{"compound": "the reaction N2H4* → NH2NH* + H* on Mo(321) precovered with 9.0 CO per nm²", "system": "1.11 nm² cell", "method": "RPBE//rev-vdW-DF2", "remark": "the layer rearranges into a lower form than its reference; the layer has a lower arrangement that the search missed; counts from the reactant's rearranged layer; the search may have missed a lower arrangement of the layer", "activation energy (E_a) relative to the adsorbed reactant state [eV]": 1.31}